Calculated properties

| Formula | Case | Theory | Remark | Change in vacuum level on surface modification, aligned to the potential in the slab interior [eV] |
|---|---|---|---|---|
| GeO<sub>2</sub>(110) (rutile, initially clean) following 1:2 O-to-Cl exchange of 1.9 O/nm² | 1.07 nm² supercell | HSE06//r2SCAN+rVV10 | sensitive to the slab's thickness | 0.04 |
| SrO-terminated (001) face of tetragonal SrTiO<sub>3</sub>, bare to begin with, after each of 2.5 O per nm² is replaced by 2 F | 1.21 nm² supercell | HSE06//r2SCAN+rVV10 | - | 1.98 |
| previously adsorbate-free (10-10) face of GaN loaded with 6.1 HBr per square nanometer | 0.99 nm² supercell | r2SCAN+rVV10 | - | 1.48 |
| clean GaAs(110) surface after uptake of 4.4 Br atoms/nm² | 1.35 nm² supercell | r2SCAN+rVV10 | a rebuilt layer, which a real surface needn't reach; this method missed its lab check on level shifts | 0.77 |
| (10-10) face of β-Si<sub>3</sub>N<sub>4</sub> (4.5 NH<sub>2</sub> + 4.5 NH per nm²) after adsorption of 1.5 HF per nm² | 1.32 nm² supercell | HSE06//r2SCAN+rVV10 | - | 0.22 |
| initially bare 4H-SiC(11-20), after adsorbing 0.9 HCl per nm² | 1.07 nm² cell | rev-vdW-DF2//r2SCAN+rVV10 | r2SCAN+rVV10 missed its lab check on level shifts | 0.06 |
| otherwise bare anatase TiO<sub>2</sub>(001) slab carrying 7.0 adsorbed HF per nm² | 1.28 nm² supercell | RPBE//r2SCAN+rVV10 | a rebuilt layer, which a real surface needn't reach; the starting surface has a lower form | 0.35 |
| SnO<sub>2</sub>(110) (rutile, initially clean) following 1:2 O-to-F exchange of 4.7 O/nm² | 1.29 nm² supercell | rev-vdW-DF2//r2SCAN+rVV10 | sensitive to the slab's thickness | 1.61 |
| diamond(100)-(2×1), with one H on each dimer atom, after adsorbing 2.0 HCl per nm² | 1.01 nm² cell | r2SCAN+rVV10 | a rebuilt layer, which a real surface needn't reach; this method missed its lab check on level shifts | 0.71 |
| AlN(10-10) with one F on each top Al and one H on each top N, after 3.2 N per nm² are each replaced by 3 F | 0.93 nm² supercell | r2SCAN+rVV10 | a rebuilt layer, which a real surface needn't reach | 0.94 |
| initially bare Si(111), with adatoms and rest atoms (2×2), after adsorbing 3.9 Cl per nm² | 1.53 nm² cell | RPBE//r2SCAN+rVV10 | r2SCAN+rVV10 missed its lab check on level shifts | 0.51 |
| initially bare α-Al2O3(1-102), after replacing 1.6 O per nm² by S | 1.22 nm² cell | HSE06//r2SCAN+rVV10 | - | 0.75 |
| HF-dosed hydroxylated m-ZrO<sub>2</sub>(001), 7.5 bridging OH/nm² before dosing and 3.7 HF/nm² adsorbed | 1.07 nm² supercell | rev-vdW-DF2//r2SCAN+rVV10 | - | 0.27 |
| Ge(100)-(2×1), with one H on each dimer atom, after adsorbing 3.1 O per nm² | 1.28 nm² cell | RPBE//r2SCAN+rVV10 | a rebuilt layer, which a real surface needn't reach; r2SCAN+rVV10 missed its lab check on level shifts | 0.17 |
| fluorinated cubic bixbyite Y<sub>2</sub>O<sub>3</sub>(111) (initial bridging F density 3.1 nm⁻²) at an adsorbed HF coverage of 1.0 nm⁻² | 1.94 nm² supercell | r2SCAN+rVV10 | - | -0.30 |
| clean InP(110) surface after uptake of 8.2 I atoms/nm² | 1.47 nm² supercell | HSE06//r2SCAN+rVV10 | a rebuilt layer, which a real surface needn't reach; r2SCAN+rVV10 missed its lab check on level shifts | 1.66 |
| otherwise clean, siloxane-terminated (0001) surface of α-quartz SiO<sub>2</sub> at an adsorbed HCl coverage of 3.5 nm⁻² | 1.44 nm² supercell | HSE06//r2SCAN+rVV10 | a rebuilt layer, which a real surface needn't reach | -0.61 |
| La<sub>2</sub>O<sub>3</sub> (0001) facet (hexagonal phase, hydroxylated with OH, rearranged) with Br in place of OH at an areal density of 2.5 nm⁻² | 1.20 nm² supercell | rev-vdW-DF2//r2SCAN+rVV10 | a rebuilt layer, which a real surface needn't reach | 1.24 |